Calculated properties

1. intermetallic MnFe₅CoNi [Immm], neutral Ni-on-Co antisite defect, 32-atom cell: r²SCAN average outward breathing displacement of the defect's nearest neighbours 0.017 angstrom, greatest distance moved by any host atom 0.017 angstrom
2. Zr6NiGa2 [P-62m], neutral Zr vacancy (14-fold site), 27-atom cell, from the pure elements: MACE-MPA-0 (machine-learned potential) E_f 2.52 eV
3. intermetallic Ta₆W₅Mo [Immm]: optB88-vdW average DOS within approximately ±0.4 eV of the Fermi level 0.763 states/eV per atom
4. ordered Hf₀.₂₅Zr₀.₅Ti₀.₂₅N [P3m1], neutral Hf-on-Ti antisite defect, 32-atom cell, from the pure elements: PET-OMAD-S (machine-learned potential) E_f -0.33 eV
5. anti-ReO3 Cu₃N, Ti dopant on a Cu site, 1 in 24: SOGGA (remark: doubtful) total spin moment m_s of the cell 1.054 Bohr magnetons
6. intermetallic Fe₂Pt₂Ni₅ [C2/m]: r²SCAN (remark: without LO-TO splitting) highest-frequency Γ mode without LO–TO splitting 289 cm^-1
7. intermetallic La₂Ni₂Sn (100) surface [P4/mbm], 7.5 Å film: HSE12 work function 2.43 eV
8. barium magnesium silver silicide BaMg₂AgSi [I4mm], (100)-oriented surface, 9.1 Å film: vdW-DF2 work function 3.45 eV
9. CsCl-type CoGa, Sc dopant on a Co site, 1 in 16: PBEsol average DOS within approximately ±0.4 eV of the Fermi level 0.559 states/eV per atom, spin polarisation near the Fermi level 8.45 %, total spin moment m_s of the cell 2.764 Bohr magnetons, maximum site-projected spin moment 0.402 Bohr magnetons
10. titanium cobalt germanide TiCoGe [P6₃mc], (101̄0)-oriented surface, 3.4 Å film: PBEsol work function 4.74 eV
11. intermetallic V₂CrCo (110) surface [P4/mmm], 8.1 Å film: PBEsol+DMFT long-time d-shell moment in the paramagnet (maximum over sites) 0.892 Bohr magnetons, largest equal-time local magnetic moment of any d shell 2.285 Bohr magnetons, mass enhancement m*/m 1.616
12. Ag6Sn5 [C2/c]: PBEsol average DOS within approximately ±0.4 eV of the Fermi level 0.366 states/eV per atom
13. Hf4Zr2GaBi2 [Amm2]: LDA average DOS within approximately ±0.4 eV of the Fermi level 0.443 states/eV per atom
14. intermetallic Ti₅MnRh₄ (101) surface [P4/mmm], 5.8 Å film: HSE06 average DOS within approximately ±0.2 eV of the Fermi level 0.540 states/eV per atom
15. cesium gallium selenide CsGaSe₂ [C2/c], As dopant on a Se site, 1 in 16: r²SCAN total spin moment m_s of the cell 1 Bohr magnetons, maximum site-projected spin moment 0.426 Bohr magnetons
16. intermetallic WRh₃ [P6₃/mmc], Cu dopant on a W site, 1 in 6: HISS average DOS within approximately ±0.4 eV of the Fermi level 0.519 states/eV per atom
17. intermetallic BaZn₂ [Imma]: r2SCAN+SOC average DOS within approximately ±0.4 eV of the Fermi level 0.630 states/eV per atom
18. zirconium niobium vanadium germanide ZrNbVGe₆ [P2]: SG4 ΔE_f -0.51 eV per atom
19. intermetallic MnPt₂Ag [P2/m], Au dopant on a Pt site, 1 in 16: HSE06 ΔE_sub 0.30 eV
20. Fe3Si [Fm-3m], Cd substituting for Fe (next to 8 Fe), 1 in 24: r2SCAN+rVV10 average DOS within approximately ±0.4 eV of the Fermi level 0.729 states/eV per atom, spin polarisation near the Fermi level -43.43 %, maximum site-projected spin moment 2.725 Bohr magnetons
21. Sr2LuNbO6 [P21/c]: DD-RSH-CAM theoretical width of the largest electronic gap close to E_F 6.227 eV, theoretical HOMO-LUMO gap 6.227 eV
22. ordered Ga₀.₆Al₀.₄As (100) surface [I4̄m2], 4.0 Å film: PBEsol surface energy σ 0.61 J m⁻²
23. Ni3Ti-type TiPd₃, In dopant on a Pd site (site 2 of 2), 1 in 36: BEEF-vdW average DOS within approximately ±0.4 eV of the Fermi level 0.780 states/eV per atom
24. L21 ZrNi₂Sn (110) surface, 11.0 Å film: r²SCAN work function 4.07 eV